First-principles data

With DFT-r2SCAN, we obtain for AlTi3N2 in P63/mmc, #194 an unscreened plasma frequency of 2.7 eV, an rms Fermi velocity √⟨v_F²⟩ of 0.26 ×10⁶ m/s, a logarithmic average phonon frequency ω_log of 38 meV, a coupling-weighted RMS phonon energy of 47 meV, a λ⟨ω²⟩ of 1100 meV² and a phonon energy at which the cumulative electron-phonon coupling λ(ω) reaches half its total of 34 meV.
Calculations on electrons in Bi2MoO6 in Cmce with HSE06 with spin–orbit coupling yield a S (900 K, doping 1e+18 cm⁻³) of -494 μV K⁻¹, a S (900 K, doping 1e+19 cm⁻³) of -359 μV K⁻¹ and a S (900 K, doping 1e+20 cm⁻³) of -164 μV K⁻¹.
With DFT-r2SCAN, we obtain for d-type potassium copper trifluoride (T = 300 K) a phononic part of the thermal conductivity of 2.1 W/m-K, a lattice thermal conductivity without isotope scattering of 2.1 W/m-K, a phonon thermal conductivity κph in grains of size 100 nm of 1.9 W/m-K, a phonon thermal diffusivity Dph of 0.74 mm²/s, a ρc_v of 2.79 MJ/(m³ K) and a heat-capacity-weighted mean anharmonic linewidth relative to frequency (%) of 5.9.
Calculations on α-lithium hexahydroaluminate (T = 300 K) with DFT-r2SCAN yield a percentage ratio of third-order to harmonic forces under classical thermal sampling of 20, a Γ_4ph as a percentage of Γ_total for heat-carrying phonons of 7 and a Wigner coherence term as a percentage of total κL of 10.
With DFT-r2SCAN, we obtain for perovskite lanthanum rhodium oxide (T = 600 K) a κ_lat (a axis) of 3.1 W/m-K, a b-direction phonon thermal conductivity kph of 3.0 W/m-K and a c-axis lattice thermal conductivity of 3.1 W/m-K.
Calculations on ordered Ta0.5Nb0.5Mn in P4/mmm, #123 with DFT-r2SCAN yield a highest phonon energy ħω_max of 38 meV.
Calculations on Fe3O2F2 in Pmma, #51 with r²SCAN+U (remark: has imaginary modes; without LO-TO splitting) yield a highest phonon wavenumber at q = 0 (without LO–TO splitting) of 627 cm-1.
With r²SCAN with spin–orbit coupling, we obtain for holes in Sb2Se3 in Fdd2 (remark: The undoped crystal's own electrons and holes change the coefficient by 10 μV/K or more up to 10¹⁸ per cm³ at 300 K, up to 10¹⁹ at 600 K and up to 10²⁰ at 900 K, and the second set's often at heavier doping and lower temperature too. Those values, of which some even have their sign reversed, hang on the gap, and on giving electrons and holes the same relaxation time. r2SCAN usually makes a gap too narrow. HSE06 gives these bands a gap of 0.39 eV) a maximum S²σ/τ at 300 K of 19 ×10¹⁰ W/(m K² s), a maximum S²σ/τ at 600 K of 49 ×10¹⁰ W/(m K² s) and a maximum S²σ/τ at 900 K of 70 ×10¹⁰ W/(m K² s).
With DFT-r2SCAN, we obtain for Cu4HfS4 in I-42m, #121 (T = 300 K) a κ_lat (a axis) of 1.5 W/m-K, a b-direction phonon thermal conductivity kph of 1.5 W/m-K and a c-axis lattice thermal conductivity of 1.1 W/m-K.
Calculations on MoTeSe in R3m, #160 (T = 300 K) with r²SCAN+rVV10 yield a percentage ratio of third-order to harmonic forces under classical thermal sampling of 13, a Γ_4ph as a percentage of Γ_total for heat-carrying phonons of 2 and a Wigner coherence term as a percentage of total κL of 0.00.
Calculations on dysprosium(III) tungstate (Dy2W3O12) in C2/c, #15 with DFT-r2SCAN yield an average phonon frequency of the Dy atoms of 133 cm-1, an average phonon frequency of the W atoms of 197 cm-1 and an average phonon frequency of the O atoms of 472 cm-1.
Calculations on BaAlGeF in P4/nmm, #129 with r²SCAN with spin–orbit coupling (remark: The undoped crystal's own electrons and holes change the coefficient by 10 μV/K or more up to 10²⁰ per cm³ at 300 K, up to 10²¹ at 600 K and up to 10²¹ at 900 K, and the second set's often at heavier doping and lower temperature too. Those values hang on the overlap, and on giving electrons and holes the same relaxation time. r2SCAN can close a real gap. HSE06 gives these bands no gap) yield a carrier concentration n = p in the undoped material at 300 K of 1.2e+20 per cm³, a carrier concentration n = p in the undoped material at 600 K of 1.9e+20 per cm³ and a carrier concentration n = p in the undoped material at 900 K of 2.5e+20 per cm³.
Calculations on Ag3SnF7 in Cm, #8 with DFT-r2SCAN (remark: signs depend on the cell's orientation) yield a r11^ion of 0.41 pm/V, a r51^ion of -0.34 pm/V, a r23^ion of 2.02 pm/V, a r42^ion of -0.78 pm/V, a r21^ion of 0.40 pm/V and a r62^ion of -1.50 pm/V.
With DFT-r2SCAN, we obtain for Cu2ZnSiSe2S2 in Fmm2, #42 (remark: signs depend on the cell's orientation) a 42 component of the linear electro-optic tensor r of -1.39 pm/V, a 23 component of the linear electro-optic tensor r of -1.20 pm/V, a 51 component of the linear electro-optic tensor r of 1.03 pm/V, a 33 component of the linear electro-optic tensor r of -0.72 pm/V and a 13 component of the linear electro-optic tensor r of 0.66 pm/V.
Calculations on BaSrFe4O8 in P-31m, #162 with r²SCAN+U yield an avg. on-site spring constant k of Ba of 55 N/m, an avg. on-site spring constant k of Sr of 115 N/m, an avg. on-site spring constant k of Fe of 355 N/m and an avg. on-site spring constant k of O of 200 N/m.
Calculations on ordered Ba0.5Sr0.5F2 in I41/amd, #141 with DFT-r2SCAN yield a conduction-band Fröhlich electron–phonon coupling constant of 3.92, an electron polaron binding energy of 186 meV, an electron polaron mass of 1.3 m0 and an average LO phonon energy of 45 meV.